DFT results

Q: What does r2SCAN+DMFT at 600 K with a fixed double counting, paramagnetic give for Ru3GaGe2 (P4/mmm)?
A: The E_g (DMFT, paramagnetic) is 0.0 eV, the m*/m_DFT from DMFT is 1.11, the DMFT Sommerfeld coefficient per mole of formula units is 4.3 mJ/(mol K²), the largest single-axis instantaneous local moment from dynamical mean-field theory is 1.45 μB and the largest long-lived local moment along one axis in paramagnetic DMFT is 0.05 μB.

Q: What does DFT-r2SCAN give for Pd5Si2F2 (I4/mmm)?
A: The formation energy from the elements is -1.04 eV atom⁻¹.

Q: What does DFT-HSE06 give for NbV7Te8 (C2/m)?
A: The calculated E_g^SOC is 0.76 eV.

Q: What does r2SCAN+rVV10 give for CoNi2Zn2P2S2 (R-3m)?
A: The formation energy from the elements is -0.64 eV atom⁻¹.

Task: estimate the r2SCAN+rVV10 result for Bi4Sn2Te9 (C2/m) (no spin).
Answer: formation energy from the elements -0.24 eV atom⁻¹

Task: estimate the r2SCAN+U result for NiSiO4 (Cm).
Answer: total magnetic moment per atom 0.14 μB per atom

Q: What does r2SCAN+rVV10 give for Ni2SiTe4 (R-3m)?
A: The mean atomic volume is 21.9 Å³ per atom.

Task: estimate the DFT-r2SCAN result for the (310) Ni3SnN surface (Pm-3m) (no spin).
Answer: work function φ 4.56 eV

Task: estimate the r2SCAN+rVV10 result for AuCrSnTe5 (P2_1/m).
Answer: total magnetic moment per atom 0.42 μB per atom

Task: estimate the DFT-r2SCAN result for the (101) CrRuP surface (Pnma).
Answer: γ_surf 1.92 J/m^2

Q: What does r2SCAN+rVV10 give for ScGaTe2Se (Cmc2_1)?
A: The total magnetic moment per atom is 0.00 μB per atom.

Task: estimate the DFT-HSE06 result for Al4Ge3SiSe4 (Pm).
Answer: calculated E_g 1.51 eV

Task: estimate the DFT-r2SCAN result for the (103) tungsten digermanide surface (I4/mmm).
Answer: work function φ 4.45 eV

Q: What does DFT-r2SCAN give for Sr3WTe5 (Pmmm)?
A: The theoretical density is 5.91 g cm⁻³, the energy relative to the most stable decomposition products is 308 meV per atom, the cohesive energy of the solid is 3.84 eV atom⁻¹ and the density of states at the Fermi energy is 0.47 per eV per atom.

Q: What does BEEF-vdW give for CuAl3Te5 (P1)?
A: The total magnetic moment per atom is 0.00 μB per atom.

Task: estimate the DFT-r2SCAN result for thulium(III) sulfide (C2/m).
Answer: formation energy from the elements -2.32 eV atom⁻¹

Q: What does DFT-r2SCAN give for Na3Os2Sb5 (Pc) (no spin)?
A: The mean atomic volume is 23.7 Å³ per atom.

Task: estimate the r2SCAN+rVV10 result for CuHfSnO5 (P2_1).
Answer: mean atomic volume 11.7 Å³ per atom

Task: estimate the DFT-HSE06 result for NiSbP (Cc).
Answer: calculated minimum direct band gap 1.24 eV and calculated E_g^SOC 1.02 eV

Task: estimate the DFT-r2SCAN result for PtHfIrO6 (Pmn2_1).
Answer: formation energy from the elements -1.75 eV atom⁻¹

Q: What does r2SCAN+rVV10 give for Mg2WSe5 (P1)?
A: The theoretical density is 5.92 g cm⁻³, the energy relative to the most stable decomposition products is 59 meV per atom and the cohesive energy of the solid is 4.11 eV atom⁻¹.

Q: What does DFT-r2SCAN give for Mn2Co4B3 (Pmma)?
A: The formation energy from the elements is -0.26 eV atom⁻¹.

Q: What does DFT-r2SCAN give for MnV2O4 (I4_1/amd)?
A: The formation energy from the elements is -2.48 eV atom⁻¹.

Q: What does r2SCAN+U give for V5SiO8 (F-43m) (remark: the magnetic order is undecided)?
A: The max. atomic moment is 1.98 μB, the volume magnetization μ_0M is 0.00 T and the energy of the lowest non-ferromagnetic order relative to the ferromagnetic state is -167 meV per magnetic atom.